Calculated properties

We ran MACE-MPA-0 (machine-learned potential) on FeBSi in C2/m (remark: without LO-TO splitting) and found that its ω_max(Γ) is 530 1/cm.

When La2ZrN2Se2 in I4/mmm is calculated with DFT (PBEsol) (remark: without LO-TO splitting), the ω_max(Γ) is 540 1/cm.

When CdTaNi₂ in P4/mmm is calculated with HSE06 hybrid DFT (remark: without LO-TO splitting), the ω_max(Γ) is 230 1/cm.

When spinel MgSc₂S₄ (uniaxially strained by +3% along [001]) is calculated with DFT (PBEsol) (remark: without LO-TO splitting), the ω_max(Γ) is 360 1/cm.

When MnFe₈Ni₃ in Pmmm is calculated with DFT (PBEsol) (remark: without LO-TO splitting), the ω_max(Γ) is 314 1/cm.

We ran rVV10 on C₈H₁₈N₂Te₄ in C2/m (remark: without LO-TO splitting) and found that its ω_max(Γ) is 3014 1/cm.

When Ga6P2BiSb3 in P3m1 is calculated with SevenNet-0 (machine-learned potential) (remark: without LO-TO splitting), the ω_max(Γ) is 322 1/cm.

We ran DFT (PBEsol) on SnGeSSe in Pmmn (remark: without LO-TO splitting) and found that its ω_max(Γ) is 181 1/cm.

We ran DFT (PBEsol) on FeZn₁₂ in Im3̄ (remark: without LO-TO splitting) and found that its ω_max(Γ) is 236 1/cm.

When YAlN2 in C2/m is calculated with PET-OMAD-S (machine-learned potential) (remark: without LO-TO splitting), the ω_max(Γ) is 698 1/cm.

When ZrTi₄Co in P4/mmm is calculated with SevenNet-l3i5 (machine-learned potential) (remark: without LO-TO splitting), the ω_max(Γ) is 250 1/cm.

When TaRh in P2₁/m is calculated with DFT (PBEsol) (remark: without LO-TO splitting), the ω_max(Γ) is 212 1/cm.